Relaxed structures from a DFT study of Mg on Si's site next to interstitial C in SiC (P63mc)

They can include metastable forms and reference structures, such as a clean host or a free molecule. Learned potentials proposed many of the starting structures, and made any amorphous part.

A periodic cell (C201MgSi199, charge -2), relaxed in DD-r2SCAN (15.1% exact exchange):
401
Lattice="15.3472 0 0 -7.6736 13.291 0 0 0 20.0951" pbc="T T T"
Si -0.001 0.002 0
Si -1.534 2.661 0.001
Si 1.533 2.661 0.001
Si 4.603 2.66 -0.001
Si 10.743 2.66 -0.001
Si -3.069 5.318 0.002
Si -0.001 5.318 0.001
Si 3.068 5.318 0.002
Si 6.137 5.317 -0.002
Si 9.209 5.317 -0.002
Si -4.603 7.974 0
Si -1.535 7.975 0
Si 1.534 7.975 0
Si 4.602 7.974 0
Si 7.673 7.974 -0.001
Si -6.139 10.632 -0.001
Si -0.001 10.631 -0.002
Si 6.138 10.632 -0.001
C -0.001 0.001 1.88
C 3.065 0.001 1.874
C 6.136 0 1.873
C 9.21 0 1.873
C 12.281 0.001 1.874
C -1.534 2.66 1.882
C 1.533 2.66 1.882
C 4.601 2.659 1.878
C 7.673 2.661 1.875
C 10.745 2.659 1.878
C -3.069 5.318 1.884
C -0.001 5.318 1.884
C 3.068 5.318 1.884
C 6.136 5.319 1.877
C 9.211 5.319 1.877
C -4.603 7.975 1.881
C -1.535 7.975 1.883
C 1.534 7.975 1.883
C 4.602 7.975 1.881
C 7.673 7.975 1.879
C -6.14 10.632 1.88
C -3.07 10.63 1.876
C -0.001 10.63 1.877
C 3.069 10.63 1.876
C 6.139 10.632 1.88
Si -0.001 1.772 2.513
Si 3.068 1.772 2.51
Si 6.138 1.774 2.508
Si 9.208 1.774 2.508
Si 12.278 1.772 2.51
Si -1.535 4.431 2.516
Si 1.534 4.431 2.516
Si 4.604 4.43 2.514
Si 7.673 4.435 2.505
Si 10.743 4.43 2.514
Si -3.07 7.089 2.515
Si -0.001 7.09 2.516
Si 3.069 7.089 2.515
Si 6.138 7.09 2.511
Si 9.208 7.09 2.511
Si -4.605 9.747 2.512
Si -1.535 9.748 2.513
Si 1.534 9.748 2.513
Si 4.603 9.747 2.512
Si 7.673 9.746 2.512
Si -6.14 12.405 2.51
Si -3.076 12.404 2.501
Si -0.001 12.404 2.502
Si 3.074 12.404 2.501
Si 6.139 12.405 2.51
C -0.001 1.771 4.399
C 3.065 1.769 4.393
C 6.138 1.772 4.386
C 9.208 1.772 4.386
C 12.281 1.769 4.393
C -1.535 4.431 4.403
C 1.534 4.431 4.403
C 4.603 4.429 4.399
C 7.673 4.445 4.38
C 10.743 4.429 4.399
C -3.07 7.089 4.403
C -0.001 7.09 4.403
C 3.069 7.089 4.403
C 6.137 7.094 4.394
C 9.209 7.094 4.394
C -4.606 9.747 4.397
C -1.536 9.749 4.402
C 1.535 9.749 4.402
C 4.605 9.747 4.397
C 7.673 9.747 4.398
C -6.142 12.403 4.395
C -3.083 12.4 4.375
C -0.001 12.4 4.376
C 3.082 12.4 4.375
C 6.141 12.403 4.395
Si 1.535 2.655 5.025
Si 4.604 2.65 5.024
Si 7.673 2.678 5.012
Si 10.742 2.65 5.024
Si 13.811 2.655 5.025
Si -0.001 5.317 5.027
Si 3.072 5.315 5.029
Si 6.139 5.321 5.023
Si 9.207 5.321 5.023
Si 12.274 5.315 5.029
Si -4.606 7.977 5.024
Si -1.536 7.978 5.027
Si 1.535 7.978 5.027
Si 4.605 7.977 5.024
Si 7.673 7.974 5.023
Si -3.074 10.638 5.021
Si -0.001 10.641 5.026
Si 3.073 10.638 5.021
Si 6.139 10.633 5.022
Si 9.207 10.633 5.022
Si -4.607 13.289 5.021
Si -1.544 13.279 4.995
Si 1.543 13.279 4.995
Si 4.606 13.289 5.021
Si 7.673 13.288 5.021
C -1.546 13.267 6.838
C 1.545 13.267 6.838
C 4.593 2.646 6.893
C 10.753 2.646 6.893
C -1.532 2.657 6.905
C 1.531 2.657 6.905
C 7.673 2.724 6.861
C -3.07 5.317 6.91
C -0.001 5.32 6.908
C 3.069 5.317 6.91
C 6.133 5.332 6.89
C 9.213 5.332 6.89
C -4.603 7.98 6.904
C -1.535 7.979 6.909
C 1.534 7.979 6.909
C 4.602 7.98 6.904
C 7.673 7.976 6.904
C -3.075 10.635 6.904
C -0.001 10.635 6.912
C 3.074 10.635 6.904
C 6.141 10.631 6.903
C 9.205 10.631 6.903
C -4.61 13.289 6.9
C 4.609 13.289 6.9
C 7.673 13.287 6.9
Si 1.532 0.883 7.534
Si 4.619 0.88 7.543
Si 10.728 0.88 7.543
Si 13.814 0.883 7.534
Si 7.673 0.969 7.452
Si -0.001 3.545 7.537
Si 3.07 3.538 7.543
Si 6.115 3.549 7.548
Si 9.231 3.549 7.548
Si 12.276 3.538 7.543
Si -1.537 6.206 7.538
Si 1.536 6.206 7.538
Si 4.608 6.207 7.54
Si 7.673 6.193 7.532
Si 10.739 6.207 7.54
Si -3.073 8.869 7.534
Si -0.001 8.872 7.538
Si 3.072 8.869 7.534
Si 6.14 8.859 7.534
Si 9.206 8.859 7.534
Si -4.61 11.523 7.533
Si -1.539 11.54 7.52
Si 1.538 11.54 7.52
Si 4.609 11.523 7.533
Si 7.673 11.518 7.533
C 7.01 0.965 9.172
C 8.336 0.965 9.172
C 1.488 0.89 9.425
C 4.433 0.888 9.436
C 10.913 0.888 9.436
C 13.858 0.89 9.425
C -0.001 3.558 9.426
C 3.014 3.555 9.429
C 12.332 3.555 9.429
C 5.933 3.657 9.352
C 9.413 3.657 9.352
C -1.528 6.222 9.427
C 1.527 6.222 9.427
C 4.579 6.248 9.429
C 7.673 6.195 9.423
C 10.767 6.248 9.429
C -3.07 8.873 9.425
C -0.001 8.89 9.428
C 3.069 8.873 9.425
C 6.142 8.858 9.426
C 9.204 8.858 9.426
C -4.626 11.514 9.428
C -1.567 11.525 9.425
C 1.566 11.525 9.425
C 4.625 11.513 9.428
C 7.673 11.515 9.427
Si -1.515 2.664 10.046
Si 1.514 2.664 10.046
Si 4.565 2.681 10.029
Si 10.781 2.681 10.029
Si -3.063 5.326 10.04
Si -0.001 5.328 10.043
Si 3.062 5.326 10.04
Si 6.101 5.321 10.03
Si 9.245 5.321 10.03
Si -4.597 7.989 10.046
Si -1.532 7.993 10.043
Si 1.531 7.993 10.043
Si 4.596 7.989 10.046
Si 7.673 7.957 10.042
Si -3.086 10.63 10.045
Si 3.085 10.63 10.045
Si 6.147 10.623 10.047
Si 9.2 10.623 10.047
Si 0 10.675 10.043
Si 7.673 13.287 10.049
Mg 7.673 2.836 10.072
Si -4.691 13.288 10.055
Si -1.784 13.263 10.111
Si 1.783 13.263 10.111
Si 4.69 13.288 10.055
C -1.528 2.658 11.935
C 1.527 2.658 11.935
C 4.593 2.659 11.934
C 10.753 2.659 11.934
C -3.067 5.321 11.931
C -0.001 5.322 11.931
C 3.066 5.321 11.931
C 6.136 5.315 11.934
C 9.21 5.315 11.934
C -4.605 7.978 11.935
C -1.535 7.984 11.931
C 1.534 7.984 11.931
C 4.604 7.978 11.935
C 7.673 7.969 11.932
C -3.078 10.635 11.936
C -0.001 10.646 11.929
C 3.077 10.635 11.936
C 6.143 10.628 11.937
C 9.203 10.628 11.937
C -4.627 13.285 11.947
C 4.626 13.285 11.947
C 7.673 13.286 11.939
C 6.108 -0.001 11.968
C 9.238 -0.001 11.968
C 7.673 2.649 12.126
Si -0.001 12.419 12.549
Si -0.001 1.77 12.563
Si 3.067 1.775 12.559
Si 6.144 1.79 12.582
Si 9.202 1.79 12.582
Si 12.279 1.775 12.559
Si -1.535 4.432 12.555
Si 1.534 4.432 12.555
Si 4.606 4.427 12.554
Si 7.673 4.411 12.581
Si 10.74 4.427 12.554
Si -3.07 7.091 12.555
Si -0.001 7.094 12.555
Si 3.069 7.091 12.555
Si 6.138 7.078 12.556
Si 9.208 7.078 12.556
Si -4.609 9.744 12.563
Si 4.607 9.744 12.563
Si 7.673 9.737 12.56
Si -1.537 9.756 12.556
Si 1.536 9.756 12.556
Si -6.148 12.4 12.571
Si -3.091 12.402 12.585
Si 3.09 12.402 12.585
Si 6.147 12.4 12.571
C -3.069 7.091 14.45
C -0.001 7.092 14.449
C 3.068 7.091 14.45
C -1.536 9.751 14.45
C 1.535 9.751 14.45
C -0.001 12.413 14.45
C -0.001 1.77 14.456
C 3.062 1.771 14.456
C 6.116 1.764 14.483
C 9.23 1.764 14.483
C 12.284 1.771 14.456
C -1.534 4.432 14.45
C 1.533 4.432 14.45
C 4.603 4.431 14.455
C 10.743 4.431 14.455
C 7.673 4.453 14.481
C 6.136 7.091 14.453
C 9.21 7.091 14.453
C -4.606 9.746 14.455
C 4.605 9.746 14.455
C 7.673 9.743 14.454
C -6.144 12.401 14.461
C -3.082 12.4 14.469
C 3.081 12.4 14.469
C 6.143 12.401 14.461
Si -0.001 -0.001 15.077
Si 3.062 0.001 15.077
Si 6.132 0.003 15.078
Si 9.214 0.003 15.078
Si 12.284 0.001 15.077
Si -1.534 2.659 15.07
Si 1.533 2.659 15.07
Si 4.598 2.657 15.079
Si 7.673 2.659 15.056
Si 10.748 2.657 15.079
Si -0.001 5.318 15.067
Si 3.07 5.316 15.068
Si 6.139 5.319 15.077
Si 9.208 5.319 15.077
Si 12.276 5.316 15.068
Si -1.535 7.978 15.067
Si 1.534 7.978 15.067
Si 4.605 7.974 15.069
Si 7.673 7.971 15.069
Si 10.741 7.974 15.069
Si -3.073 10.631 15.075
Si -0.001 10.641 15.066
Si 3.072 10.631 15.075
Si 6.14 10.63 15.074
Si 9.206 10.63 15.074
C -0.001 0.001 16.96
C 3.066 0.001 16.961
C 12.28 0.001 16.961
C -1.534 2.661 16.957
C 1.533 2.661 16.957
C 4.598 2.662 16.964
C 7.673 2.659 16.955
C 10.748 2.662 16.964
C -3.068 5.318 16.956
C -0.001 5.319 16.954
C 3.067 5.318 16.956
C 6.134 5.319 16.963
C 9.212 5.319 16.963
C -4.604 7.974 16.956
C -1.535 7.976 16.953
C 1.534 7.976 16.953
C 4.603 7.974 16.956
C 7.673 7.973 16.956
C -3.07 10.631 16.959
C -0.001 10.634 16.954
C 3.069 10.631 16.959
C 6.139 10.631 16.959
C 9.207 10.631 16.959
C -1.536 13.287 16.963
C 1.535 13.287 16.963
Si 1.533 0.889 17.586
Si 4.603 0.888 17.585
Si 7.673 0.888 17.582
Si 10.743 0.888 17.585
Si 13.813 0.889 17.586
Si -0.001 3.547 17.584
Si 3.067 3.547 17.586
Si 6.139 3.544 17.582
Si 9.207 3.544 17.582
Si 12.279 3.547 17.586
Si -1.535 6.204 17.582
Si 1.534 6.204 17.582
Si 4.602 6.202 17.585
Si 7.673 6.201 17.584
Si 10.744 6.202 17.585
Si -3.07 8.86 17.583
Si -0.001 8.862 17.581
Si 3.069 8.86 17.583
Si 6.138 8.859 17.584
Si 9.208 8.859 17.584
Si -4.605 11.519 17.584
Si -1.535 11.518 17.585
Si 1.534 11.518 17.585
Si 4.604 11.519 17.584
Si 7.673 11.519 17.585
C 1.533 0.889 19.473
C 4.602 0.887 19.472
C 7.673 0.887 19.471
C 10.744 0.887 19.472
C 13.814 0.889 19.473
C -0.001 3.547 19.474
C 3.066 3.547 19.475
C 6.137 3.545 19.472
C 9.209 3.545 19.472
C 12.28 3.547 19.475
C -1.534 6.204 19.473
C 1.533 6.204 19.473
C 4.601 6.204 19.474
C 7.673 6.203 19.474
C 10.745 6.204 19.474
C -3.069 8.859 19.472
C -0.001 8.86 19.471
C 3.068 8.859 19.472
C 6.138 8.86 19.473
C 9.208 8.86 19.473
C -4.605 11.519 19.473
C -1.535 11.517 19.473
C 1.534 11.517 19.473
C 4.604 11.519 19.473
C 7.673 11.519 19.474
Si 3.067 0.002 20.091
Si 6.138 0.001 20.091
Si 9.208 0.001 20.091
Si 12.279 0.002 20.091
Si 7.673 2.659 20.092
Si -3.069 10.631 20.092
Si 3.068 10.631 20.092

A periodic cell (C201MgSi199), relaxed in r2SCAN:
401
Lattice="15.3893 0 0 -7.6947 13.3275 0 0 0 20.1545" pbc="T T T"
Si 0 0.001 -0.002
Si 3.077 0 0.001
Si 1.538 2.668 0.001
Si 4.616 2.668 -0.002
Si -3.076 5.333 -0.001
Si 0 5.332 0
Si 3.076 5.333 0
Si -4.616 7.996 0.001
Si -1.538 7.996 0.001
Si 1.539 7.997 -0.002
Si -6.156 10.661 0
Si -3.078 10.661 0.002
Si 0.001 10.66 -0.001
C 0.005 0.001 1.886
C 3.08 0.001 1.888
C 6.158 0.002 1.886
C 9.239 0 1.882
C 12.321 0.001 1.876
C -1.534 2.668 1.885
C 1.54 2.668 1.888
C 4.617 2.668 1.886
C 7.697 2.67 1.881
C 10.779 2.669 1.88
C -3.073 5.334 1.887
C 0.003 5.333 1.889
C 3.078 5.334 1.889
C 6.155 5.335 1.882
C 9.239 5.336 1.882
C -4.613 8 1.888
C -1.536 7.999 1.891
C 1.541 7.998 1.889
C 4.617 7.998 1.885
C 7.697 7.999 1.884
C -6.153 10.662 1.888
C -3.075 10.664 1.891
C 0.003 10.662 1.887
C 3.081 10.658 1.88
C 6.159 10.661 1.884
Si 0.003 1.778 2.516
Si 3.078 1.778 2.515
Si 6.158 1.782 2.509
Si 9.24 1.783 2.501
Si 12.319 1.778 2.508
Si -1.535 4.444 2.518
Si 1.541 4.445 2.52
Si 4.618 4.445 2.516
Si 10.777 4.446 2.513
Si 7.698 4.452 2.504
Si -3.075 7.11 2.519
Si 0.003 7.11 2.52
Si 3.08 7.11 2.519
Si 6.158 7.112 2.513
Si 9.237 7.113 2.513
Si -4.613 9.776 2.519
Si -1.536 9.775 2.52
Si 1.542 9.775 2.516
Si 4.621 9.773 2.513
Si 7.698 9.774 2.516
Si -6.152 12.439 2.517
Si -3.075 12.442 2.516
Si 0.003 12.44 2.507
Si 3.092 12.436 2.496
Si 6.163 12.438 2.511
C 0.006 1.777 4.411
C 3.078 1.777 4.407
C 6.161 1.785 4.404
C 9.243 1.784 4.392
C 12.324 1.775 4.4
C -1.534 4.445 4.413
C 1.542 4.445 4.415
C 4.619 4.445 4.41
C 10.779 4.447 4.406
C 7.7 4.463 4.391
C -3.073 7.112 4.415
C 0.003 7.112 4.416
C 3.08 7.111 4.414
C 6.159 7.116 4.404
C 9.24 7.119 4.405
C -4.61 9.78 4.415
C -1.534 9.779 4.418
C 1.543 9.779 4.415
C 4.624 9.774 4.408
C 7.701 9.775 4.411
C -6.149 12.439 4.411
C -3.072 12.444 4.415
C 0.008 12.443 4.403
C 3.106 12.431 4.382
C 6.169 12.436 4.405
Si 0.009 0 5.032
Si 3.079 0.003 5.035
Si 6.159 0.008 5.017
Si 12.331 -0.001 5.02
Si -1.531 2.666 5.033
Si 1.541 2.667 5.036
Si 4.613 2.666 5.029
Si 7.702 2.696 4.998
Si 10.788 2.666 5.019
Si -3.073 5.334 5.037
Si 0.004 5.333 5.038
Si 3.081 5.333 5.039
Si 6.158 5.342 5.027
Si 9.241 5.344 5.025
Si -4.612 8.002 5.036
Si -1.535 8 5.039
Si 1.542 8 5.038
Si 4.622 7.999 5.034
Si 7.699 7.999 5.034
Si -6.151 10.663 5.036
Si -3.073 10.667 5.04
Si 0.004 10.668 5.036
Si 3.09 10.662 5.026
Si 6.164 10.661 5.032
Si 1.576 13.32 4.968
C 1.605 13.309 6.839
C 6.182 0.023 6.932
C -1.528 2.666 6.921
C 1.539 2.666 6.925
C 4.605 2.659 6.91
C 7.709 2.716 6.883
C 10.798 2.661 6.899
C -3.071 5.336 6.926
C 0.003 5.336 6.927
C 3.079 5.334 6.928
C 6.158 5.345 6.903
C 9.244 5.351 6.901
C -4.61 8.008 6.924
C -1.535 8.006 6.929
C 1.541 8.005 6.927
C 4.619 8.002 6.922
C 7.699 7.998 6.922
C -6.152 10.662 6.926
C -3.07 10.677 6.933
C 0.002 10.676 6.936
C 3.091 10.665 6.917
C 6.165 10.66 6.922
C -7.683 13.324 6.92
C -4.611 13.326 6.925
C 4.646 13.322 6.909
Si 7.779 0.925 7.292
Si 10.821 0.894 7.527
Si 9.283 3.582 7.546
Si 7.699 6.215 7.548
Si 1.557 11.553 7.53
Si 1.54 0.891 7.555
Si 4.611 0.899 7.557
Si 13.871 0.89 7.551
Si 0.005 3.558 7.558
Si 3.073 3.556 7.563
Si 6.122 3.576 7.552
Si 12.327 3.558 7.558
Si -1.535 6.226 7.559
Si 1.541 6.225 7.559
Si 4.62 6.225 7.557
Si 10.778 6.23 7.557
Si -3.075 8.893 7.558
Si 0.003 8.893 7.56
Si 3.084 8.888 7.552
Si 6.161 8.882 7.555
Si 9.235 8.884 7.557
Si 4.633 11.55 7.55
Si 7.7 11.549 7.556
Si -4.62 11.552 7.559
Si -1.537 11.569 7.567
C 8.223 0.969 9.115
C 10.895 0.896 9.438
C 13.882 0.892 9.448
C 5.953 3.644 9.363
C 9.438 3.647 9.36
C 7.694 6.203 9.445
C 3.073 8.897 9.449
C 4.631 11.547 9.45
C 1.552 11.563 9.439
C 1.505 0.892 9.453
C 4.499 0.894 9.46
C 0.001 3.564 9.453
C 3.026 3.559 9.458
C 12.366 3.562 9.452
C -1.532 6.235 9.454
C 1.531 6.235 9.453
C 4.592 6.257 9.452
C 10.794 6.254 9.452
C -3.081 8.885 9.455
C -0.002 8.911 9.456
C 6.157 8.88 9.451
C 9.228 8.879 9.454
C -4.637 11.543 9.46
C -1.579 11.543 9.477
C 7.692 11.546 9.454
C 7.184 0.853 9.775
Si -1.518 2.672 10.078
Si 1.517 2.672 10.081
Si 4.576 2.697 10.073
Si 10.818 2.697 10.06
Mg 7.698 2.946 10.15
Si -3.069 5.339 10.072
Si 0 5.339 10.076
Si 3.067 5.339 10.074
Si 6.116 5.334 10.055
Si 9.27 5.335 10.056
Si -4.617 8.001 10.08
Si -1.538 8.005 10.079
Si 1.535 8.008 10.077
Si 4.609 8.008 10.077
Si 7.691 7.977 10.074
Si -3.116 10.631 10.092
Si 6.162 10.65 10.077
Si 9.218 10.648 10.082
Si -0.006 10.682 10.09
Si 3.096 10.654 10.074
Si -4.7 13.319 10.088
Si 1.781 13.272 10.108
Si 4.687 13.321 10.08
Si 7.691 13.321 10.08
Si -1.891 13.199 10.258
C 9.229 0.007 11.954
C -1.538 2.663 11.968
C 1.528 2.662 11.971
C 4.602 2.66 11.972
C 10.774 2.663 11.962
C -0.004 5.333 11.966
C 3.071 5.331 11.966
C 6.148 5.321 11.962
C 9.226 5.316 11.962
C 12.31 5.33 11.965
C -1.544 7.999 11.968
C 1.534 8.001 11.966
C 4.611 7.997 11.966
C 7.688 7.986 11.965
C 10.764 7.989 11.969
C -3.101 10.649 11.983
C -0.008 10.666 11.971
C 3.075 10.663 11.964
C 6.152 10.656 11.968
C 9.221 10.653 11.973
C -4.644 13.316 11.983
C 4.622 13.323 11.969
C 7.685 13.322 11.971
C -1.614 13.294 12.076
C 7.677 2.643 12.176
Si -0.006 1.774 12.603
Si 3.066 1.776 12.606
Si 6.14 1.787 12.647
Si 9.223 1.794 12.622
Si 12.309 1.78 12.597
Si -1.542 4.442 12.596
Si 1.534 4.441 12.597
Si 4.611 4.438 12.598
Si 7.684 4.424 12.632
Si 10.767 4.438 12.594
Si -3.084 7.104 12.597
Si -0.004 7.108 12.597
Si 3.073 7.106 12.596
Si 6.149 7.095 12.593
Si 9.225 7.09 12.594
Si -4.636 9.756 12.609
Si -1.55 9.77 12.605
Si 1.535 9.773 12.599
Si 4.615 9.768 12.599
Si 7.686 9.76 12.599
Si -6.178 12.428 12.611
Si -0.016 12.435 12.606
Si 3.084 12.435 12.608
Si 6.154 12.431 12.605
Si -3.138 12.405 12.672
C -0.005 1.772 14.498
C 3.066 1.771 14.503
C 6.125 1.764 14.538
C 9.249 1.764 14.521
C 12.312 1.775 14.493
C -1.542 4.441 14.492
C 1.534 4.44 14.494
C 4.611 4.438 14.499
C 10.768 4.439 14.495
C 7.689 4.459 14.527
C -3.082 7.106 14.493
C -0.005 7.108 14.492
C 3.072 7.107 14.492
C 6.148 7.106 14.492
C 9.229 7.103 14.493
C -4.627 9.765 14.502
C -1.546 9.774 14.499
C 1.533 9.774 14.493
C 4.611 9.772 14.493
C 7.687 9.767 14.495
C -6.169 12.432 14.503
C -3.107 12.422 14.54
C -0.005 12.444 14.498
C 3.074 12.436 14.495
C 6.151 12.434 14.498
Si 9.234 0 15.129
Si 12.309 0 15.117
Si 1.532 2.664 15.12
Si 4.603 2.662 15.134
Si 7.689 2.662 15.111
Si 10.774 2.662 15.125
Si 13.847 2.664 15.116
Si -0.004 5.329 15.115
Si 3.074 5.328 15.116
Si 6.149 5.332 15.126
Si 9.23 5.33 15.126
Si 12.306 5.327 15.115
Si -1.544 7.993 15.118
Si 1.535 7.995 15.115
Si 4.612 7.993 15.114
Si 7.689 7.989 15.115
Si 10.765 7.988 15.119
Si -3.091 10.647 15.137
Si -0.005 10.663 15.119
Si 3.074 10.659 15.117
Si 6.151 10.657 15.118
Si 9.224 10.655 15.123
Si -4.637 13.326 15.138
Si -1.555 13.323 15.137
Si 7.686 13.325 15.122
C 3.069 -0.001 17.02
C 12.309 -0.001 17.005
C 1.534 2.666 17.009
C 4.607 2.666 17.019
C 7.692 2.663 17.008
C 10.774 2.666 17.012
C 13.848 2.666 17.005
C -3.079 5.331 17.006
C -0.003 5.331 17.005
C 3.073 5.331 17.006
C 6.148 5.331 17.014
C 9.235 5.331 17.013
C -1.542 7.995 17.007
C 1.535 7.996 17.004
C 4.613 7.995 17.004
C 7.692 7.993 17.005
C 10.77 7.993 17.008
C -3.083 10.654 17.019
C -0.004 10.66 17.007
C 3.075 10.66 17.005
C 6.153 10.659 17.006
C 9.229 10.659 17.01
C -1.544 13.32 17.02
C 1.536 13.322 17.014
C 7.691 13.326 17.009
Si 1.533 0.89 17.642
Si 4.612 0.888 17.643
Si 7.692 0.888 17.638
Si 10.771 0.889 17.636
Si 13.848 0.889 17.635
Si -0.003 3.555 17.636
Si 3.072 3.556 17.641
Si 6.153 3.553 17.637
Si 9.231 3.552 17.635
Si 12.311 3.555 17.637
Si -1.541 6.218 17.635
Si 1.536 6.219 17.635
Si 4.612 6.219 17.637
Si 7.692 6.217 17.637
Si 10.772 6.217 17.639
Si -3.081 8.879 17.642
Si -0.003 8.883 17.635
Si 3.076 8.883 17.633
Si 6.153 8.882 17.634
Si 9.231 8.881 17.637
Si -4.622 11.547 17.643
Si -1.542 11.546 17.644
Si 1.536 11.548 17.638
Si 4.615 11.549 17.633
Si 7.691 11.549 17.637
C 1.538 0.89 19.535
C 4.615 0.888 19.536
C 7.695 0.888 19.532
C 10.774 0.888 19.529
C 13.852 0.89 19.528
C 0 3.556 19.531
C 3.075 3.556 19.535
C 6.154 3.554 19.531
C 9.234 3.554 19.53
C 12.314 3.556 19.531
C -1.538 6.221 19.531
C 1.538 6.221 19.531
C 4.614 6.22 19.531
C 7.694 6.219 19.531
C 10.775 6.22 19.532
C -3.077 8.883 19.535
C 0 8.884 19.531
C 3.077 8.884 19.527
C 6.155 8.884 19.529
C 9.234 8.884 19.531
C -4.617 11.549 19.536
C -1.539 11.548 19.536
C 1.539 11.548 19.531
C 4.617 11.549 19.527
C 7.695 11.55 19.531
Si 9.235 0 20.148
Si 12.315 0 20.146
Si 7.695 2.667 20.149
Si 10.775 2.667 20.148
Si 6.154 5.332 20.15
Si 9.236 5.332 20.15
Si 3.079 10.659 20.148
Si 6.156 0 20.152
Si -1.537 2.668 20.151
Si 4.616 7.996 20.151
Si 7.695 7.996 20.151
Si 6.156 10.661 20.15
